Simulation summary

Within r2SCAN, the Va_Si-Sb_Si associate in Si (in its lowest form at each charge) (remark: the spin is unsure) is found to have a lowest principal elastic dipole moment at charge 0 (positive sign: defect expands the lattice) of -15.2 eV, an intermediate principal elastic dipole component, charge 0 (sign convention: positive = expansive) of -0.4 eV and a maximum eigenvalue of the elastic dipole tensor Pij for q = 0 (positive = expansive) of 3.8 eV.

Within HSE06, the La_Al-C_Al associate in corundum (Al2O3) (in its lowest form at each charge) (remark: the supercell may bias an open shell's anisotropy; not checked against measurements) is found to have a lowest principal elastic dipole moment at charge 0 (positive sign: defect expands the lattice) of 18.3 eV, an intermediate principal elastic dipole component, charge 0 (sign convention: positive = expansive) of 31.0 eV and a maximum eigenvalue of the elastic dipole tensor Pij for q = 0 (positive = expansive) of 48.1 eV.

The Sc_Zr-Sc_Zr associate in baddeleyite (ZrO2) (in its lowest form at each charge) was studied in HSE06 (remark: the pair may not be bound; not checked against measurements), where its algebraically smallest eigenvalue of Pij, the elastic dipole tensor, in the -2 charge state with EF at the valence-band edge (positive if the crystal expands) equals -4.6 eV, its intermediate principal component of the defect elastic dipole in charge state -2, Fermi energy at the valence-band maximum, positive for a defect that expands the host equals -2.1 eV and its most positive principal value of the elastic dipole tensor for charge state -2, Fermi level pinned at the VBM (positive for an expansive defect) equals 5.7 eV.

Within r2SCAN, the Sc_Hf-C_O associate in ordered Hf0.5Zr0.5O2 (No. 7) (an ordered alloy, in its lowest form at each charge) (remark: the pair may not be bound; not checked against measurements) is found to have an algebraically smallest eigenvalue of Pij, the elastic dipole tensor, in the -3 charge state with EF at the valence-band edge (positive if the crystal expands) of 5.9 eV, an intermediate principal component of the defect elastic dipole in charge state -3, Fermi energy at the valence-band maximum, positive for a defect that expands the host of 19.5 eV and a most positive principal value of the elastic dipole tensor for charge state -3, Fermi level pinned at the VBM (positive for an expansive defect) of 20.0 eV.

The Sc_Hf-C_O associate in ferroelectric orthorhombic HfO2 (in its lowest form at each charge) was studied in DD-r2SCAN (remark: not checked against measurements), where its algebraically smallest eigenvalue of Pij, the elastic dipole tensor, in the +3 charge state with EF at the valence-band edge (positive if the crystal expands) equals 3.6 eV, its intermediate principal component of the defect elastic dipole in charge state +3, Fermi energy at the valence-band maximum, positive for a defect that expands the host equals 12.7 eV and its most positive principal value of the elastic dipole tensor for charge state +3, Fermi level pinned at the VBM (positive for an expansive defect) equals 18.1 eV.

Within HSE06, S on As's site next to a vacancy of Ga in zinc-blende GaAs (F-43m) (in its lowest form at each charge) is found to have an algebraically smallest eigenvalue of Pij, the elastic dipole tensor, in the -1 charge state with EF at the valence-band edge (positive if the crystal expands) of -11.4 eV, an intermediate principal component of the defect elastic dipole in charge state -1, Fermi energy at the valence-band maximum, positive for a defect that expands the host of -6.2 eV and a most positive principal value of the elastic dipole tensor for charge state -1, Fermi level pinned at the VBM (positive for an expansive defect) of -3.0 eV.

The Na_i-Sn_Si associate in α-quartz SiO2 (in its lowest form at each charge) was studied in DD-r2SCAN (remark: not checked against measurements), where its algebraically smallest eigenvalue of Pij, the elastic dipole tensor, in the +1 charge state with EF at the valence-band edge (positive if the crystal expands) equals 0.1 eV, its intermediate principal component of the defect elastic dipole in charge state +1, Fermi energy at the valence-band maximum, positive for a defect that expands the host equals 5.5 eV and its most positive principal value of the elastic dipole tensor for charge state +1, Fermi level pinned at the VBM (positive for an expansive defect) equals 11.8 eV.

Within HSE06, the O_P-C_P associate in InP (indium phosphide) (in its lowest form at each charge) is found to have a lowest principal elastic dipole moment at charge 0 (positive sign: defect expands the lattice) of -17.6 eV, an intermediate principal elastic dipole component, charge 0 (sign convention: positive = expansive) of -17.3 eV and a maximum eigenvalue of the elastic dipole tensor Pij for q = 0 (positive = expansive) of -8.4 eV.

Within DD-r2SCAN, Fe on Y's site in cubic Y2O3 (Ia-3) (in its lowest form at each charge) (remark: the supercell may bias an open shell's anisotropy; not checked against measurements) is found to have an algebraically smallest eigenvalue of Pij, the elastic dipole tensor, in the +1 charge state with EF at the valence-band edge (positive if the crystal expands) of -19.0 eV, an intermediate principal component of the defect elastic dipole in charge state +1, Fermi energy at the valence-band maximum, positive for a defect that expands the host of -13.3 eV and a most positive principal value of the elastic dipole tensor for charge state +1, Fermi level pinned at the VBM (positive for an expansive defect) of -11.1 eV.

Within DD-r2SCAN, the Li_i-N_O associate in ZnO (zinc oxide) (in its lowest form at each charge) (remark: not checked against measurements) is found to have a lowest principal elastic dipole moment at charge 0 (positive sign: defect expands the lattice) of 5.1 eV, an intermediate principal elastic dipole component, charge 0 (sign convention: positive = expansive) of 5.2 eV and a maximum eigenvalue of the elastic dipole tensor Pij for q = 0 (positive = expansive) of 6.0 eV.

Within HSE06, vanadium on the Si site in 4H-SiC (No. 186) (in its lowest form at each charge) (remark: not checked against measurements) is found to have an algebraically smallest eigenvalue of Pij, the elastic dipole tensor, in the -1 charge state with EF at the valence-band edge (positive if the crystal expands) of 8.8 eV, an intermediate principal component of the defect elastic dipole in charge state -1, Fermi energy at the valence-band maximum, positive for a defect that expands the host of 8.8 eV and a most positive principal value of the elastic dipole tensor for charge state -1, Fermi level pinned at the VBM (positive for an expansive defect) of 9.6 eV.

Si on Al's site next to Zn on Al's site in wurtzite AlN (P63mc) (in its lowest form at each charge) was studied in r2SCAN (remark: not checked against measurements), where its algebraically smallest eigenvalue of Pij, the elastic dipole tensor, in the +1 charge state with EF at the valence-band edge (positive if the crystal expands) equals -2.1 eV, its intermediate principal component of the defect elastic dipole in charge state +1, Fermi energy at the valence-band maximum, positive for a defect that expands the host equals -1.3 eV and its most positive principal value of the elastic dipole tensor for charge state +1, Fermi level pinned at the VBM (positive for an expansive defect) equals 2.6 eV.

Within HSE06, the Va_B-Zr_B associate in c-BAs (in the lowest form on its migration path) (remark: a rival form or path lies close; not checked against measurements) is found to have an algebraically smallest eigenvalue of Pij, the elastic dipole tensor, in the -2 charge state with EF at the valence-band edge (positive if the crystal expands) of -2.0 eV, an intermediate principal component of the defect elastic dipole in charge state -2, Fermi energy at the valence-band maximum, positive for a defect that expands the host of 23.4 eV and a most positive principal value of the elastic dipole tensor for charge state -2, Fermi level pinned at the VBM (positive for an expansive defect) of 24.2 eV.

Within r2SCAN, Sc on Ga's site next to interstitial H in wurtzite GaN (P63mc) (in its lowest form at each charge) (remark: not checked against measurements) is found to have an algebraically smallest eigenvalue of Pij, the elastic dipole tensor, in the -1 charge state with EF at the valence-band edge (positive if the crystal expands) of 9.2 eV, an intermediate principal component of the defect elastic dipole in charge state -1, Fermi energy at the valence-band maximum, positive for a defect that expands the host of 10.1 eV and a most positive principal value of the elastic dipole tensor for charge state -1, Fermi level pinned at the VBM (positive for an expansive defect) of 13.5 eV.

An Al_i center in alpha-CaF2 (in the lowest form on its migration path) was studied in r2SCAN (remark: a rival form or path lies close; not checked against measurements), where its algebraically smallest eigenvalue of Pij, the elastic dipole tensor, in the +1 charge state with EF at the valence-band edge (positive if the crystal expands) equals 11.3 eV, its intermediate principal component of the defect elastic dipole in charge state +1, Fermi energy at the valence-band maximum, positive for a defect that expands the host equals 11.3 eV and its most positive principal value of the elastic dipole tensor for charge state +1, Fermi level pinned at the VBM (positive for an expansive defect) equals 16.6 eV.

Within r2SCAN, F on O's site next to Ga on In's site in bixbyite In2O3 (Ia-3) (in its lowest form at each charge) (remark: not checked against measurements) is found to have an algebraically smallest eigenvalue of Pij, the elastic dipole tensor, in the +1 charge state with EF at the valence-band edge (positive if the crystal expands) of -7.5 eV, an intermediate principal component of the defect elastic dipole in charge state +1, Fermi energy at the valence-band maximum, positive for a defect that expands the host of -6.3 eV and a most positive principal value of the elastic dipole tensor for charge state +1, Fermi level pinned at the VBM (positive for an expansive defect) of -5.9 eV.

The N_O-B_Si associate in Si2N2O (No. 36) (in its lowest form at each charge) was studied in DD-r2SCAN (remark: the supercell may bias an open shell's anisotropy; not checked against measurements), where its lowest principal elastic dipole moment at charge 0 (positive sign: defect expands the lattice) equals -6.4 eV, its intermediate principal elastic dipole component, charge 0 (sign convention: positive = expansive) equals -4.5 eV and its maximum eigenvalue of the elastic dipole tensor Pij for q = 0 (positive = expansive) equals -3.6 eV.